intermetallic Hf2Pd (I4/mmm, tetragonal), (100) slab, slab thickness = 6.5 Å by BLYP -> vacuum work function 2.67 eV
dhcp potassium (P6_3/mmc, hexagonal), (10-10) slab, slab thickness = 12.2 Å by DFT (PBE) -> vacuum work function 2.35 eV; vs lab value: K (Im-3m): work function = 2.2 eV (photoelectric)
nickel germanide, slab cut parallel to the (100) plane, around 8 angstroms thick, outermost germanium swapped out for aluminum by optB86b-vdW -> vacuum work function 4.35 eV
B1 scandium nitride, (110) slab, slab thickness = 11.1 Å by DFT (PBEsol) -> vacuum work function 3.19 eV
Ir2ZnSi2 (iridium zinc silicide) (P-3m1, trigonal), (0001) slab, slab thickness = 5.5 Å by rev-vdW-DF2 -> vacuum work function 5.26 eV
Pb4SnSe5 (lead tin selenide) (R-3m, rhombohedral), (010) slab, slab thickness = 6.4 Å by DFT (PBEsol) -> vacuum work function 4.14 eV
intermetallic MgPb (Pmma, orthorhombic), (100) slab, slab thickness = 8.0 Å by DFT (PBEsol) -> vacuum work function 3.77 eV
intermetallic HfRu, slab cut parallel to the (110) plane, around 11 angstroms thick, outermost hafnium swapped out for niobium by DFT (PBEsol) -> vacuum work function 4.62 eV
molybdenum monocarbide, slab cut parallel to the (11-20) plane, ≈7-Å-thick layer by DFT (PBEsol) -> vacuum work function 4.30 eV
TaMo, (010) film, about 9 Å thick ({110} on the underlying cubic axes) by DFT (LDA) -> vacuum work function 4.42 eV
TiHf2NbC4 (titanium hafnium niobium carbide) (C2/m, monoclinic), (010) slab, slab thickness = 6.4 Å by DFT (PBEsol) -> vacuum work function 3.51 eV
LaAl2Ge2 (P-3m1), (11-20) surface, 6.5 Å film by DFT (PBEsol) -> vacuum work function 3.69 eV
Co2GeSi (P21), (001) surface, 4.6 Å film by DFT (PBE) -> vacuum work function 4.58 eV
intermetallic TiTa (Cmmm, orthorhombic), (010) slab, slab thickness = 11.5 Å by RPBE -> vacuum work function 3.96 eV
La3Sc (Imm2), (100) surface, 7.2 Å film by AM05 -> vacuum work function 1.89 eV
marcasite-type RuSb2 (Pnnm), (010) surface, 6.7 Å film by DFT (PBEsol) -> vacuum work function 4.73 eV